Calculated properties

| formula | symmetry | case | theory | result | experimental value |
|---|---|---|---|---|---|
| AgMgO4V | R-3, no. 148 | - | DFT-r2SCAN | volume 13.8 Å³ per atom | - |
| AsSSe | P21/c, no. 14 | - | r²SCAN+D4 | density 4.10 g/cm³ | - |
| YRhGe | Pnma | - | DFT-r2SCAN | volume 18.7 Å³ per atom | - |
| Be2LaRh2 | I4/mmm, no. 139 | - | r²SCAN+rVV10 | magnetic moment 0.00 μB per atom | - |
| AlO6OsSr2 | C2, no. 5 | - | DFT-HSE06 | band gap by HSE06 2.33 eV | - |
| CoLi2OSe | Pmc21, no. 26 | - | DFT-r2SCAN | calculated least direct gap 0.91 eV | - |
| F6K2V | I4/mmm, no. 139 | - | DFT-r2SCAN | calculated band gap 0.82 eV | - |
| As2Ge3 | C2/m, no. 12 | - | DFT-r2SCAN | magnetic moment 0.00 μB per atom | - |
| KMnO2 | I-42d, no. 122 | - | r²SCAN+U | magnetic moment 0.00 μB per atom | - |
| Cl6Cs2Sb | Fm-3m, no. 225 | treated as non-magnetic | r²SCAN+rVV10 | volume 30.3 Å³ per atom | - |
| BaGe2S5 | P31m | - | r²SCANh | calculated least direct gap 2.72 eV; density 3.70 g/cm³; energy above competing phases 48 meV/atom | BaGe2S5 (cubic, Fd-3m): density 3.48 g/cm³ |
| NO2 | R3m, no. 160 | - | r²SCAN+D4 | magnetic moment 0.00 μB per atom | - |
| O4ReTl | P4/nbm, no. 125 | - | DFT-r2SCAN | calculated band gap 2.97 eV | - |
| ordered Sn0.5Ge0.5Se | P21/m, no. 11 | - | DFT-r2SCAN | formation energy -0.32 eV per atom | - |
| BBaF7Mg | R-3, no. 148 | - | DFT-r2SCAN | volume 13.7 Å³ per atom | - |
| LaO4Sc2 | Cmcm, no. 63 | - | DFT-PBE | formation energy -3.30 eV per atom | - |